Q: What does GGA-PBEsol give for CdZn3S3Se [Pmm2]?
A: The bulk modulus K is 70 GPa.

Q: What does HSE06 give for Au3CaSr2Si6 [C2/m, monoclinic]?
A: The bulk modulus K is 74 GPa.

Task: estimate the GGA-PBEsol result for InScRbCsO4 [P2/m, monoclinic].
Answer: bulk modulus K 97 GPa

Q: What does HSE06 give for Y3SiC [Pm-3m, cubic]?
A: The bulk modulus K is 91 GPa.

Task: estimate the GGA-PBEsol result for Sn2CdPbTe3Se [Pmmm, orthorhombic].
Answer: bulk modulus K 50 GPa

Q: What does PET-OMat-S (machine-learned potential) give for Ga5PdSc [P4/mmm, tetragonal]?
A: The bulk modulus K is 80 GPa.

Task: estimate the GGA-PBEsol result for AlGaIn3As5 [R3m, rhombohedral].
Answer: bulk modulus K 60 GPa

Task: estimate the r²SCAN result for Ta3Cr [P4/mmm] (remark: doubtful: a missing or small moment may come from starting with too little spin, or none).
Answer: bulk modulus K 211 GPa

Task: estimate the GGA-PBEsol result for CdPbPAs [I212121].
Answer: bulk modulus K 52 GPa

Q: What does PET-OMAD-S (machine-learned potential) give for Zr2S [P-3m1, trigonal]?
A: The bulk modulus K is 116 GPa.

Task: estimate the GGA-PBEsol result for CoTiS2 [P-31m, trigonal] (remark: doubtful).
Answer: bulk modulus K 106 GPa

Task: estimate the GGA-PBEsol result for KAuSe [Pnma].
Answer: bulk modulus K 9 GPa

Task: estimate the MACE-MPA-0 (machine-learned potential) result for Ga2InCd3Sb3S3 [Cm, monoclinic].
Answer: bulk modulus K 45 GPa

Task: estimate the GGA-PBEsol result for BaAsSi [P-6m2, hexagonal].
Answer: bulk modulus K 47 GPa

Task: estimate the rVV10 result for ZrTa3Si2Ge2Te4 [Fmm2].
Answer: bulk modulus K 53 GPa

Q: What does GGA-PBEsol give for Ga3AgAs2S2 [P-4m2, tetragonal]?
A: The bulk modulus K is 70 GPa.